We ran DFT-LDA on a perovskite-type SrTiO3/SrHfO3 superlattice with (001) interfaces (1+3 cation planes per period, relaxed, P1c1, axes of the pseudocubic cell with a ≤ b) (remark: not checked against measurements; the cell is polar, so this may be a frozen ferroelectric's response; omits the quantum motion that keeps real SrTiO3 non-polar) and found that its P_ionic from formal oxidation states is 6.8 μC cm⁻². We ran r²SCAN+rVV10 on a periodically repeated stack of (100)-oriented TiO2 and ZrO2 layers on a common anatase lattice (2 then 2 cation planes, stress-free relaxation, s.g. P2/c, axes from the ideal anatase lattice) (remark: not checked against measurements) and found that its P_ionic from formal oxidation states is 0.0 μC cm⁻². When rutile TiO2 with 2 Ti replaced by Sc and 1 oxygen vacancy in a supercell of 8 formula units (most stable candidate in the search, (101) layer of P1 symmetry locked in plane to the MoO2 lattice, rutile prototype axes) is calculated with DFT-LDA (remark: not checked against measurements; the film keeps a shear from its dopants' order; undoped rutile TiO2 comes out much too soft; includes local shifts around the defects), the P_ionic from formal oxidation states is 7.4 μC cm⁻². We ran GGA-PBEsol on a perovskite cell of 8 SrTiO3 units with co-substitution of 1 Sr by Ca and 1 Ti by Hf (single stress-free SQS cell, P1, axes apc ≤ bpc ≤ cpc) (remark: not checked against measurements; the perovskite cell's tilts and polarity may come from its cation order; the cell is polar, so this may be a frozen ferroelectric's response; omits the quantum motion that keeps real SrTiO3 non-polar; includes local shifts around the defects) and found that its P_ionic from formal oxidation states is 17.3 μC cm⁻². When anatase-phase TiO2 with 1 Ti replaced by Bi and 1 O replaced by F in a cell of 16 formula units (space group P1, fully optimized lattice, most stable atomic arrangement found, axes referred to ideal anatase with a ≤ b) is calculated with DFT-LDA (remark: not checked against measurements; functionals give different space groups; the cell is polar, so this may be a frozen ferroelectric's response; includes local shifts around the defects), the P_ionic from formal oxidation states is 3.3 μC cm⁻². When a perovskite BaTiO3 supercell of 8 formula units with 1 Ti replaced by W and 1 Ba removed (most stable configuration found, fully relaxed, R3m symmetry, pseudocubic a ≤ b ≤ c) is calculated with r²SCAN+rVV10 (remark: not checked against measurements; the cell is polar, so this may be a frozen ferroelectric's response; includes local shifts around the defects), the P_ionic from formal oxidation states is 20.4 μC cm⁻². We ran DFT-LDA on RP Ba4Ti3O10 ((001) thin film, -2% in-plane biaxial strain, I4/mmm, ideal Ruddlesden-Popper setting with a ≤ b) (remark: not checked against measurements; functionals disagree on whether it's polar; the soft mode is very sensitive to the pseudopotentials) and found that its P_ionic from formal oxidation states is 0.0 μC cm⁻². We ran DFT-LDA on a rutile TiO2 supercell (16 formula units) with 2 La and 1 W substituting for Ti atoms (lowest-energy arrangement identified, zero stress, space group P1, ideal rutile cell setting with a ≤ b) (remark: not checked against measurements; the rutile cell is partly reconstructed; the rutile cell can't hold a distortion that may lower it; the cell is polar, so this may be a frozen ferroelectric's response; undoped rutile TiO2 comes out much too soft; includes local shifts around the defects) and found that its P_ionic from formal oxidation states is 35.5 μC cm⁻². When perovskite SrZrO3 with 1 Mg for Sr in 8 formula units (stress-free, space group Pm, pseudocubic axes a ≤ b ≤ c) is calculated with r²SCAN+rVV10 (remark: not checked against measurements; the cell is polar, so this may be a frozen ferroelectric's response; includes local shifts around the defects), the P_ionic from formal oxidation states is 15.3 μC cm⁻². When a perovskite-type SrTiO3/SrZrO3 superlattice with (110) interfaces (period of 3 + 1 cation layers, stress-free P21 structure, a ≤ b in pseudocubic notation) is calculated with DFT-LDA (remark: not checked against measurements; the cell is polar, so this may be a frozen ferroelectric's response; omits the quantum motion that keeps real SrTiO3 non-polar), the P_ionic from formal oxidation states is 12.5 μC cm⁻². We ran GGA-PBEsol on perovskite BaTiO3 with 1 Bi for Ba and 1 Li for Ba in 8 formula units (lowest arrangement found, stress-free, space group P4mm, pseudocubic axes a ≤ b ≤ c) (remark: not checked against measurements; the cell is polar, so this may be a frozen ferroelectric's response; includes local shifts around the defects) and found that its P_ionic from formal oxidation states is 41.6 μC cm⁻².